Computed values

Task: estimate the r²SCAN with HSE06 band edges result for a missing sulfur atom ($\mathrm{V_{S}}$) in Cu$_{2}$ZnSiTeS$_{3}$ (space group Cm) (2a site (0.86, 0, 0.71), most favorable growth conditions for the defect) (remark: further charges may be stable).
Answer: defect formation energy with E$_{F}$ halfway between the VBM and CBM 1.53 eV

Q: What does r²SCAN give for the (101) surface of Ca2CuO3 (space group Immm) (ending in Ca over O, from the bulk band edges)?
A: The valence band maximum below the vacuum level is 1.98 eV.

Task: estimate the r²SCAN result for a neutral Al vacancy in Y3Ni6Al2 (space group Im-3m) (Al-rich).
Answer: defect formation energy without geometry optimisation 2.82 eV and total moment difference (final − initial) 0.0 Bohr magnetons

In the lab, BaSiF6 (R-3m) shows a formation enthalpy of -2894 kJ/mol (298 K).
Q: What does r²SCAN give for BaSiF$_{6}$ (space group R-3m)?
A: The enthalpy of formation is -3.84 eV atom⁻¹.

Task: estimate the r²SCAN with HSE06 band edges result for magnesium at the lutetium position ($\mathrm{Mg_{Lu}}$) in Lu$_{3}$Ga$_{5}$O$_{12}$ (space group Ia-3d) (in the growth regime where the defect forms most readily) (remark: further charges may be stable).
Answer: ΔE$_{f}$(q = +1) with the Fermi energy at the VBM 3.09 eV, ΔE$_{f}$(q = 0) with the Fermi energy at the VBM 2.53 eV and ΔE$_{f}$(q = -1) with the Fermi energy at the VBM 3.78 eV

Q: What does r²SCAN+rVV10 with HSE06 band edges give for Tl vacancy in Tl2HfSe3 (space group P21/m) (site 2e at 0.06 0.25 0.16, in the growth that favours it most)?
A: The defect formation energy with E$_{F}$ halfway between the VBM and CBM is -0.29 eV.

Task: estimate the RPA+ on r²SCAN's orbitals result for Ag migration by the interstitial mechanism in InGaZnO4 (ordered crystalline, charge +2, unpaired electrons: 1) (remark: In r2SCAN a form with the displaced host atom further from the guest, or the host further rearranged, lies up to 0.2 eV below the lowest compact form; r2SCAN's gap at that k-point is only 0.42 eV in one structure, and the RPA is unsure at small gaps; this method missed its lab check).
Answer: migration energy along the [0 1 0] direction 0.66 eV

Q: What does r²SCAN with HSE06 band edges give for a missing selenium atom ($\mathrm{V_{Se}}$) in BaCu$_{2}$Se$_{2}$ (space group Pnma) (4c site (0.34, 0.25, 0.46))?
A: The FWHM at 300 K of the luminescence from electron capture by a centre of charge +2 is 0.30 eV.